We ran PBEsol on LiSrZnF6 (P312, #149) (+0.75% (0001) biaxial strain) and found that its density of states within about 0.2 eV of the Fermi level is 1.054 states/eV per atom, its energy relative to the unstrained cell is 0.391 meV/atom and its mean in-plane stress, positive in tension is 0.574 GPa.

When Li2NbSbO6 (R-3, #148) is calculated with optPBE-vdW, the volume is 11 Å³/atom.

When Ta3Au (P4/mmm, #123) is calculated with r²SCAN, the elastic Debye temperature is 241.3 K.

When HfFeIrIn (F-43m, #216) (-2.4% (110) biaxial strain) is calculated with PET-MAD-S 1.6 (machine-learned potential), the volume is 15 Å³/atom.

When Ag2CuSbS4 (I-42m, #121) is calculated with WC, the density of states within about 0.2 eV of the Fermi level is 0.231 states/eV per atom, the shear modulus (Hill average) is 15.96 GPa, the Young's modulus (Hill average) is 44.33 GPa, the elastic constant C11 is 75.20 GPa, the elastic constant C12 is 58.33 GPa and the elastic constant C13 is 61.75 GPa.

We ran PBEsol on InSbTe2 (P4/mmm) and found that its lowest optical phonon at the zone centre (negative if imaginary) is 37.56 cm⁻¹.

We ran GLLB-SC on palmierite-type Ba3Nb2O8 (R-3m) and found that its calculated smallest direct gap is 7.929 eV.

When hcp Fe (P63/mmc) (+1.5% biaxial strain in the (11-20) plane, other dimensions held) is calculated with PET-OMat-S (machine-learned potential) (remark: without LO-TO splitting), the top optical phonon is 239 cm-1.

We ran BLYP on Cd5OS4 (I-4m2, #119) (remark: doubtful: it includes the strain energy of another functional's geometry) and found that its energy of formation is -0.9 eV/atom.

We ran MS1 on Ta3NbAsSb3 (Cm, #8) (remark: doubtful: it includes the strain energy of another functional's geometry) and found that its energy of formation is -0.2 eV/atom.

We ran LDA on Zr3S3Se2Te (P3m1, #156) and found that its density of states within about 0.2 eV of the Fermi level is 0.207 states/eV per atom.

When TiNbZn2 (P4/mmm, #123) (uniaxial strain ∥ [100]: +1%) is calculated with PBEsol (remark: without LO-TO splitting), the top optical phonon is 292 cm-1.

We ran r2SCAN+SOC on TaMo6 (R-3m, #166) ((0001) in-plane biaxial strain of +2%, no out-of-plane cell relaxation) and found that its density of states within about 0.2 eV of the Fermi level is 0.491 states/eV per atom, its energy relative to the unstrained cell is 22.24 meV/atom and its mean in-plane stress, positive in tension is 10.67 GPa.

We ran WC on D019 WCo3 (P6_3/mmc, #194) (uniaxial strain ∥ [0001]: -3%) and found that its net moment is 0.0 μB/atom.

We ran HSE06 on ZnTaN2 (P4/mmm, #123) (keeping the MgTaN2 lattice) and found that its density of states within about 0.2 eV of the Fermi level is 0.160 states/eV per atom and its mean Fermi velocity is 9.939 10⁵ m/s.

We ran r²SCAN on FrKI2 (R-3m, #166) (-1.5% (0001) biaxial strain) and found that its lowest optical phonon at the zone centre (negative if imaginary) is 45.69 cm⁻¹, its mean electronic relative permittivity is 2.762, its long-wavelength refractive index (mean over directions) is 1.662 and its birefringence (extraordinary less ordinary index) is 0.021.